First-principles data

Formula; Symmetry; Case; Method; Remark; Result
Ba3Hf2O7; I4/mmm; interstitial Ba; r2SCAN with HSE06 band edges; -; "unpaired electrons (charge +2) 0.00; unpaired electrons (charge +1) 1; unpaired electrons (charge 0) 0.00"
tetragonal MgCd2ZnTe4; #82; Zn monovacancy (VZn); r2SCAN+rVV10 with HSE06 band edges; further charges may be stable; "unpaired electrons (charge +2) 0.00; unpaired electrons (charge 0) 0.00; unpaired electrons (charge -1) 1; unpaired electrons (charge -2) 0.00"
Ge(SeO3)2; Pa-3; F on O's site; r2SCAN with HSE06 band edges; -; "unpaired electrons (charge +1) 0.00; unpaired electrons (charge 0) 1; unpaired electrons (charge -1) 0.00"
bixbyite La2O3; -; substitutional Zr on the La site (ZrLa), site at 0 0 0, multiplicity 8, Wyckoff letter a; r2SCAN with HSE06 band edges; -; "unpaired electrons (charge +1) 0.00; unpaired electrons (charge 0) 1"
monoclinic Bi6MgO8(SO4)2; #5; substitutional Pb on the Bi site (PbBi), 4c lattice site at (0.15, 0.51, 0.65) in reduced coordinates; r2SCAN with HSE06 band edges; further charges may be stable; "unpaired electrons (charge +1) 0.00; unpaired electrons (charge 0) 1; unpaired electrons (charge -1) 0.00"
tetragonal BaSr4Au2O8; #139; substitutional N on the O site (NO); r2SCAN with HSE06 band edges; -; "unpaired electrons (charge +1) 2; unpaired electrons (charge 0) 1; unpaired electrons (charge -1) 0.00"
orthorhombic MgBeO2; #33; substitutional N on the O site (NO), site at 0.11 0.15 0.43, multiplicity 4, Wyckoff letter a; r2SCAN with HSE06 band edges; -; "unpaired electrons (charge +3) 0.00; unpaired electrons (charge +2) 1; unpaired electrons (charge +1) 2; unpaired electrons (charge 0) 1; unpaired electrons (charge -1) 0.00"
rhombohedral Ba2SrTeO6; #148; Ba monovacancy (VBa); r2SCAN with HSE06 band edges; further charges may be stable; "unpaired electrons (charge 0) 0.00; unpaired electrons (charge -1) 1; unpaired electrons (charge -2) 0.00"
tetragonal LiCuO; #139; Li monovacancy (VLi); r2SCAN with HSE06 band edges; -; "unpaired electrons (charge 0) 1; unpaired electrons (charge -1) 0.00"
triclinic GaSe2; #1; substitutional O on the Se site (OSe), site at 0.84 0.42 0.97, multiplicity 1, Wyckoff letter a; r2SCAN+rVV10 with HSE06 band edges; -; "unpaired electrons (charge 0) 0.00; unpaired electrons (charge -1) 1"
trigonal Cd2SeS; #156; Se-on-Cd antisite defect (SeCd), 1b site (1/3, 2/3, 0.48); r2SCAN+rVV10 with HSE06 band edges; further charges may be stable; "unpaired electrons (charge +2) 0.00; unpaired electrons (charge +1) 1; unpaired electrons (charge 0) 0.00; unpaired electrons (charge -2) 0.00"
β-Li3PO4; #31; substitutional N on the O site (NO), site multiplicity 4, Wyckoff letter b, coordinates 0.21, 0.69, 0.4; r2SCAN with HSE06 band edges; -; "unpaired electrons (charge +1) 2; unpaired electrons (charge 0) 1; unpaired electrons (charge -1) 0.00"
monoclinic Rb2AgAs3Se6; #14; substitutional Ge on the As site (GeAs), 4e (0.34, 0.54, 0.37); r2SCAN+rVV10 with HSE06 band edges; -; "unpaired electrons (charge +1) 0.00; unpaired electrons (charge 0) 1; unpaired electrons (charge -1) 0.00"
tetragonal ZnGa2GeN4; #121; Ge monovacancy (VGe); r2SCAN with HSE06 band edges; further charges may be stable; unpaired electrons (charge -2) 2
Ag2HgGeS4; I-42m; Cr on Ge's site; r2SCAN with HSE06 band edges; -; "unpaired electrons (charge +1) 1; unpaired electrons (charge 0) 2"
tetragonal AgAlSiSe4; #82; substitutional vanadium on the Al site; r2SCAN+rVV10 with HSE06 band edges; -; "unpaired electrons (charge +1) 1; unpaired electrons (charge 0) 2; unpaired electrons (charge -1) 3"